Calculated properties

copper (Fm-3m, cubic), (111) cleavage through a layer of interstitial H, 36.17 H atoms/nm² (2 per primitive in-plane cell), charge-neutral supercell, cleaved between atomic layers 2.06 Å apart by r²SCAN+rVV10 on r²SCAN geometries (remark: not checked against measurements; the guests by themselves already part the crystal) → change in rigid work of separation per H atom relative to the pure crystal -0.57 eV, peak cohesive stress in unrelaxed cleavage, approximated by the stress at r2SCAN's peak-stress opening 2.13 GPa, peak traction change Δσ_max/σ_max,0 relative to the pure crystal (estimated at the r²SCAN peak opening) -91.1 %
molybdenum (Im-3m, cubic), (110) cleavage through a layer of interstitial H, 1 H per 4 primitive in-plane unit cells (planar density 3.56 × 10¹⁴ cm⁻²), electrically neutral cell, fracture plane between layers initially 2.23 Å apart by RPBE on rescaled r²SCAN geometries (remark: not checked against measurements) → change in rigid work of separation per H atom relative to the pure crystal -1.06 eV, peak cohesive stress in unrelaxed cleavage, approximated by the stress at r2SCAN's peak-stress opening 32.3 GPa, peak traction change Δσ_max/σ_max,0 relative to the pure crystal (estimated at the r²SCAN peak opening) -8.4 %